r²SCAN predicts that the F<sub>O</sub>–Zr<sub>Hf</sub> center in hafnium(IV) oxide (Pca2<sub>1</sub>) (lowest-energy configuration for each charge state) (remark: not checked against measurements) has a transition level above valence band (+1/0) of 4.49 eV, a pressure coefficient of the transition level's height above the valence band (+1/0) of 15 meV/GPa and a pressure coefficient of the transition level's depth below the conduction band (+1/0) of -4 meV/GPa.
HSE predicts that Hf on La's site next to a vacancy of La in hexagonal La2O3 (P-3m1) (charge +1, spin 1/2, about C1 symmetry, nucleus: O with 4 La at 2.41 to 2.68 Å, 3.61 Å from the atom with the most spin) (remark: a lower, rearranged state exists) has an isotropic ¹⁷O hyperfine coupling a of -2.97 MHz, an axial ¹⁷O hyperfine coupling b (A∥ = a + 2b) of -2.97 MHz, a quadrupole coupling eQVzz/h of ¹⁷O of -1.57 MHz, a field-gradient asymmetry η of 0.18, a net spin on the atom (in its Voronoi cell) of 0.016 electrons and a net p spin on the atom (in its PAW sphere) of 0.015 electrons.
PBEsol on HSE06 geometries predicts that an O vacancy (charge +2; 1.3 Å into the amorphous SiO2 from the interface; nearest its centre are O at 2.6 Å, O at 2.7 Å and Si at 2.9 Å) in a stack of a-SiO<sub>2</sub>/β-Ga<sub>2</sub>O<sub>3</sub>(-201) (remark: atoms' shifts narrowly missed their lab check; one small model of the interface; includes a wider rearrangement of the stack; atoms move off their sites) has an initial-state Si 2p binding-energy shift caused by the defect (one atom 3.3 Å from the defect's centre) of 0.83 eV, an initial-state O 1s binding-energy shift caused by the defect (one atom 3.5 Å from the defect's centre) of 1.04 eV, an initial-state O 1s binding-energy shift caused by the defect (one atom 3.7 Å from the defect's centre) of 0.67 eV, an initial-state O 1s binding-energy shift caused by the defect (one atom 3.8 Å from the defect's centre) of -0.22 eV, an initial-state Si 2p binding-energy shift caused by the defect (one atom 3.9 Å from the defect's centre) of 0.68 eV and an initial-state O 1s binding-energy shift caused by the defect (one atom 3.9 Å from the defect's centre) of 0.60 eV.
detailed balance with unit sticking on rev-vdW-DF2 gives SiCl<sub>3</sub>OCH<sub>3</sub> on Si-terminated ZrSi<sub>2</sub>(021) (cell axes c < a < b) (remark: this method missed its lab check on binding energies; an adsorbed state has a lower form, perhaps behind a barrier) a log10 of the desorption rate constant in s⁻¹ (200 °C) of 12.7, a log10 of the desorption rate constant in s⁻¹ (300 °C) of 13.3 and a log10 of the desorption rate constant in s⁻¹ (400 °C) of 13.8.